Q: What does HSE06 on r²SCAN geometries give for Bi on Sb's site at the coherent twin boundary on (111) in GaSb (space group F-43m) (a rotation twin, charge 0) (remark: not checked against measurements)?
A: The E_seg at the site nearest the fault plane, negative for binding is -0.009 eV.